Calculated properties

crystal, symmetry, case, theory, minimum P-Al distance [Å], minimum P-Sc distance [Å], distance from P to the nearest ideal Al lattice site (vacant) [Å]
Al3Sc, Pm-3m, "interstitial P, most stable site, P next to 5 Al and 4 Sc, host Al displaced off the lattice sites", r2SCAN, 2.24, 2.87, 0.93